Simulation summary

crystal; space group; case; functional; remark; result
transition state of the gas-phase ligand exchange Ir(acac)(CO)2 + SiCl4 → IrCl(CO)2 + SiCl3OC(CH3)(CHC(CH3)(O)); -; "singlet path, step 1 of 2; acac: acetylacetonate"; ωB97X-D3(BJ); -; "magnitude of the imaginary frequency 54 cm-1; total Hirshfeld charge on the first reactant's atoms 0.18 e"
a-SiO₂ (4.1 OH/nm²); -; "reaction CH3O3S* + H* → MeSO3H at a full inhibitor layer of methanesulfonic acid (bound by MeSO3H + OH* → CH3SO3* + H2O; 3.4 per nm²), supercell area of 1.45 nm²"; transition-state theory on optB88-vdW//r²SCAN+rVV10; "r2SCAN+rVV10 missed its lab check on layers' densities and losses; one patch of a glass that a learned potential made; the products lie above the transition state; the slab has a lower form"; "Arrhenius activation energy of the forward reaction (250 °C) 0.92 eV; log10 of the rate constant of the forward reaction in s⁻¹ (250 °C) 3.3"
reaction BCl₂I(g) + e⁻ → BClI⁺(g) + Cl(g) + 2e⁻; -; -; CCSD(T)//ωB97X-D3(BJ); not checked against measurements; thermochemical threshold energy at 0 K 11.97 eV
amorphous gallium zinc oxide (Ga:Zn = 1:1 in atomic ratio) with interstitial hydrogen; -; Ga–H–Zn bridge in charge state -1, Ga–H 1.56 Å, H–Zn 2.09 Å, min. H···O separation 2.52 Å; DFT-r2SCAN; "a learned potential made the glass; this method's wavenumbers just missed their lab check"; "highest harmonic wavenumber of H 1895 cm-1; Bader charge of H -0.42 e"
gas-phase dissociative electron attachment e⁻ + Ni(EtCp) → Ni⁻ + EtCp; -; -; B2GP-PLYP-D3(BJ)//ωB97X-D3(BJ); not checked against measurements; thermochemical threshold energy at 0 K 1.78 eV
polar Pca2₁ orthorhombic Hf₀.₅Zr₀.₅O₂; -; single-domain (101) epitaxial film at 0% in-plane biaxial strain, single Hf₁₆Zr₁₆O₆₄ SQS, 1 ∥ long axis, 3 ∥ polarization defined relative to the fluorite phase; DFT-PBEsol; not checked against measurements; "piezoelectric constant e33 -1.44 C/m²; piezoelectric constant e31 -1.53 C/m²; piezoelectric constant e32 -1.58 C/m²; piezoelectric constant e15 -0.24 C/m²; piezoelectric constant e24 0.73 C/m²"
gaseous HfCl2(NMe2)2⁻; -; doublet, anion of: dichlorobis(dimethylamido)hafnium; ωB97X-D3(BJ); -; "Hirshfeld charge on the Hf atom 0.41 e; Hirshfeld charge on each Cl atom -0.38 e; Hirshfeld charge on each dimethylamido ligand -0.33 e; Hirshfeld spin population on the Hf atom 0.76; Hirshfeld spin population on each Cl atom 0.04; Hirshfeld spin population on each dimethylamido ligand 0.08"
pre-reactive complex for the protonolysis reaction SiH₂Cl₂ + (CH₃)₂NNH₂ → SiHCl₂NHN(CH₃)₂ + H₂ in the gas phase; -; calculated as a singlet; ωB97M-V//ωB97X-D3(BJ); not checked against measurements; enthalpy at 298 K relative to the separated reactants -35.8 kJ/mol
amorphous mixed oxide of indium, gallium and zinc in the atomic proportions 4:2:3; -; "H atom (neighbours In at 1.82 Å (which has 5 O), In at 2.03 Å (5 O), Ga at 2.15 Å (4 O); nearest O at 2.24 and 2.32 Å) at interstitial H (charge -1; as H on metal; nearest metals In at 1.8 Å, In at 2.0 Å, Ga at 2.1 Å, In at 2.6 Å and In at 3.5 Å)"; DFT-r2SCAN; "such values missed their lab check, which had only other elements; a learned potential made the glass; usually not the lowest form at this charge"; "quadrupole coupling C_Q of ²H 0.042 MHz; field-gradient asymmetry η 0.62"
gas-phase reaction SnI4 + HF → SnFI3 + HI; -; -; CCSD(T)//PBE0-D3(BJ); "not checked against measurements; the barrier from the reactants' complex may be much higher"; activation enthalpy at 298 K (one step, from separated reactants) 99.0 kJ/mol
gas-phase reaction GaMe2(OiPr) + H2O → GaMe2(OH) + iPrOH; -; -; transition-state theory on CCSD(T)//PBE0-D3(BJ); "not checked against measurements; the saddle lies below the separated products; the reactants first form a complex; the barrier from the reactants' complex may be much higher"; "log10 of the rate per molecule in s⁻¹ under 100 Pa of the co-reactant (200 °C) 5.5; log10 of the rate per molecule in s⁻¹ under 100 Pa of the co-reactant (300 °C) 4.9; log10 of the rate per molecule in s⁻¹ under 100 Pa of the co-reactant (400 °C) 4.4"
isolated slab with 8 metal-atom layers built from bulk ferroelectric Pca21 ZrO₂ in the (001) orientation; -; polar c axis, 27 Å² surface cell with 2 H₂O adsorbed per face and 1 H⁺ moved from the P+ face to the P− face; r²SCAN on r²SCAN+rVV10 geometries; not checked against measurements; "surface energy (mean of both faces, relative to the crystal and free H2O at 0 K) -0.2 J/m²; energy relative to the bulk monoclinic (P21/c) phase and free H2O at 0 K 2.4 meV per cation; energy of the crystal that it was cut from relative to the bulk monoclinic (P21/c) phase 50.0 meV per cation"
isolated slab with 6 metal-atom layers built from bulk ferroelectric Pca21 HfO₂ in the (010) orientation; -; P ∥ c, 2 × (O → 2 F) per face, 26 Å² cell; r²SCAN+rVV10; not checked against measurements; "spacing between cation layers 1 and 2 (counted from the surface, mean of both faces) 2.542 Å; spacing between cation layers 2 and 3 (counted from the surface, mean of both faces) 2.645 Å; spacing between cation layers 3 and 4 (counted from the surface, mean of both faces) 2.374 Å"
amorphous SiOC (9 at.% C, no H, modeled as Si₄₂C₁₀O₆₄); -; reaction Si-O + H2 → Si-H + H-O of one molecule with one Si-O bond, transition state for attack on a representative 1.63 Å Si–O bond, attacked Si coordinated by 4 O, leaving O by 2 Si at 134° to that bond; r²SCAN+rVV10; the glass is a bond-switching model; "imaginary wavenumber with the rest of the glass held still 1020 cm-1; distance from the attacked Si to the leaving O 1.80 Å; distance from the attacked Si to the molecule's attacking H 1.70 Å; distance from the molecule's attacking H to the transferred H 1.21 Å; distance from the leaving O to the transferred H 1.09 Å"
2L-ZrSe₂ (antiparallel, AbC AcB → AbC BaC sliding); -; biaxially strained by +2%, stacking written from the bottom layer up, anion sites capitalized; rev-vdW-DF2; "not checked against measurements; sensitive to the choice of valence shells"; "interlayer binding energy 18.03 meV/Å²; sliding barrier 13.62 meV per unit cell; sliding barrier per area 1.064 meV/Å²; peak interlayer shear stress 242 MPa"
gas-phase reaction Al(iPr-amd)(C2H5)2 → Al(C2H5)2 + iPr-amd; -; iPr-amd: N,N'-diisopropylacetamidinate; RPBE//PBE0-D3(BJ); not checked against measurements; reaction enthalpy at 298 K 412.0 kJ/mol
the reaction CH3N(CH3)CH2CHN(CH3)CH3* → CH3N(CH3)CH2CN(CH3)CH3* + H* on Al/Ni-terminated NiAl(110); -; -; harmonic transition-state theory on r²SCAN+rVV10//rev-vdW-DF2; the same calculation in rev-vdW-DF2 missed its lab check on barriers; "log10 of the forward rate constant in s⁻¹ (200 °C) 4.9; log10 of the forward rate constant in s⁻¹ (300 °C) 6.4; log10 of the forward rate constant in s⁻¹ (400 °C) 7.4; log10 of the backward rate constant in s⁻¹ (300 °C, per site at unit coverages) 6.5"
antipolar orthorhombic Pbca ZrO₂ with a titanium cation fraction of 3.12%; -; zero external stress, random alloy modelled by one Zr₃₁TiO₆₄ SQS; HSE06 on r²SCAN+rVV10 geometries; not checked against measurements; energy relative to the polar Pca21 phase -5.0 meV per formula unit
gaseous RuCp2; -; name: bis(cyclopentadienyl)ruthenium; binary-encounter-Bethe (BEB) theory on Hartree-Fock orbitals with an ωB97M-V threshold; "not checked against measurements; Hartree-Fock's electronic state may differ from DFT's"; "total electron-impact ionization cross section at 8 eV 0.403 Å²; total electron-impact ionization cross section at 10 eV 1.73 Å²; total electron-impact ionization cross section at 12 eV 3.67 Å²; total electron-impact ionization cross section at 15 eV 6.56 Å²; total electron-impact ionization cross section at 20 eV 12.2 Å²; total electron-impact ionization cross section at 30 eV 20.3 Å²"
wurtzite-structure AlN containing 16.7 at.% magnesium and 16.7 at.% titanium relative to total cations; -; 0 GPa, Al₃₂Mg₈Ti₈N₄₈ quasirandom supercell, single configuration, one polar domain; DFT-PBEsol; not checked against measurements; "piezoelectric constant e33 1.98 C/m²; piezoelectric constant e31 -0.63 C/m²; piezoelectric constant e15 -0.25 C/m²; piezoelectric constant e31,f of a clamped film -1.63 C/m²"
Si surface vacancy on Fe₂P-structured Pd₂Si(0001) with mixed Pd–Si termination; -; bulk-terminated, minimum-surface-energy termination; DFT-r2SCAN; "not checked against measurements; the crystal distorts easily, so it may depend on the cell"; effective formation energy (against the bulk, stoichiometric crystal at 300 °C) 0.84 eV
dissociation of Ti(CH₃C(CH₂)CH₃)Cl₃* into TiCl₃* and CH₃C(CH₂)CH₃* on Al-terminated γ-TiAl(110); -; -; harmonic transition-state theory on RPBE//rev-vdW-DF2; may include the slab's own magnetism; log10 of the backward rate constant in s⁻¹ (300 °C, per site at unit coverages) 3.6
rock salt AlN with Zn on 6.25% of the cation sites and compensating vacancies on 2.08% of the N sites; -; stress-free, one quasi-random Al45Zn3N47 cell; DFT (LDA); the same calculation in r2SCAN+rVV10 missed its lab check; energy relative to the wurtzite phase 187.6 meV per formula unit
MgO; Fm-3m; Na on Mg's site next to a vacancy of O, in its lowest form at each charge; DFT-r2SCAN; not checked against measurements; relaxation volume (charge 0) 6.0 Å³
AlBr₃ on Mo(111); -; -; rev-vdW-DF2; "this method missed its lab check; some starts fell apart, so it may be short-lived"; "adsorption energy (negative if bound) -4.18 eV; formation energy (against Al(s), HBr(g) and H2(g)) -7.18 eV"
aqueous oxidation of the Si-Si bond of Si(SiH3)F2-SiH3 (a cluster model of silicon) by H2O2 with H3O⁺; -; +3 explicit H2O, [preassociated etchant] = 1 M, stepwise oxidation; PBE0-D3(BJ)/SMD//B3LYP-D4; this method missed its lab check; "Gibbs energy barrier at 25 °C (largest rise from the reactants or any minimum reached first) 71.3 kJ/mol; log10 of the Eyring rate per bond in s⁻¹ (25 °C, 1 mol/L of preassociated etchant) 0.3"
gas-phase DEA reaction GeCl₂Br + e⁻ → GeCl₂⁻ + Br; -; -; PBE0-D3(BJ)//ωB97X-D3(BJ); not checked against measurements; thermochemical threshold energy at 0 K 0.03 eV
initially unpassivated ruthenium (0001) surface with bromine adsorbed to an areal density of 5.3 atoms/nm²; -; reaction Br(g) → Br(surface), cell area 0.76 nm²; RPBE//r²SCAN+rVV10; r2SCAN+rVV10 missed its lab check; mean reaction energy (from zero up to this coverage) -3.06 eV
amorphous Ga-Zn oxide (Ga:Zn = 1:2); -; nearest metal to an H on metal at an O vacancy holding one H (charge +1); LAK on r²SCAN geometries; "such values missed their lab check; a learned potential made the glass; some sites include a lasting rearrangement of the glass"; "size of the quadrupole coupling C_Q of ⁷¹Ga (mean over 4 sites where that is Ga) 22.0 MHz; size of the quadrupole coupling C_Q of ⁷¹Ga (lowest of 4 sites where that is Ga) 8.5 MHz; size of the quadrupole coupling C_Q of ⁷¹Ga (highest of 4 sites where that is Ga) 35.1 MHz; scatter (1σ) of the size of the quadrupole coupling C_Q of ⁷¹Ga (over 4 sites where that is Ga) 12.0 MHz"
4H-SiC; P63mc; F on C's site next to N on C's site, 4H polytype, charge +1, spin 1/2, on the hexagonal site of C and the quasi-cubic site of C, about C1 symmetry, nucleus: N with 4 Si at 1.83 to 1.94 Å, part of the defect, 3.95 Å from the atom with the most spin; DD-PBE0 on HSE06 geometries; this charge is never the stable one; "isotropic ¹⁴N hyperfine coupling a 0.10 MHz; axial ¹⁴N hyperfine coupling b (A∥ = a + 2b) 0.10 MHz; quadrupole coupling eQVzz/h of ¹⁴N -1.08 MHz; net spin on the atom (in its Voronoi cell) 0.002 electrons"
interstitial H in loosely packed, low-density amorphous InGaZnO₄ (5.24 g/cm³); -; defect charge -1, Zn–H bond of 1.56 Å, H to nearest O 2.84 Å; DFT-r2SCAN; "a learned potential made the glass; this method's wavenumbers just missed their lab check"; "highest harmonic wavenumber of H 1738 cm-1; Bader charge of H -0.38 e"
amorphous mixed oxide of indium, gallium and zinc in the atomic proportions 3:1:2; -; "O atom (bonded to 3 In and 1 Zn; 3.65 Å from the defect) at an O vacancy (charge +2; the missing O was bonded to 1 In and 2 Zn; nearest metals Zn at 2.2 Å, In at 2.6 Å, Zn at 2.9 Å, Zn at 3.2 Å and In at 3.2 Å)"; DFT-r2SCAN; "such values missed their lab check; a learned potential made the glass"; "quadrupole coupling C_Q of ¹⁷O 2.54 MHz; field-gradient asymmetry η 0.41"